Crystal & Case & Theory & d$_{min}$(C–H) [angstrom] & Distance from C to its farthest bonded H neighbor [angstrom] & Interatomic distance between bonded C atoms [angstrom] & Vertical distance above the highest heavy atom of the adsorbate-free surface [angstrom] \\
\hline
hydroxylated (-111) surface of monoclinic HfO$_{2}$ with 2.3 terminal and 2.3 bridging OH groups per nm² & C atom (bonded to 3 H and C) of intact adsorbed RuCpEt(CO)2, adsorbed at a surface density of 0.76 × 10¹⁴ per cm² & r2SCAN+rVV10 & 1.09 & 1.10 & 1.52 & 1.9 \\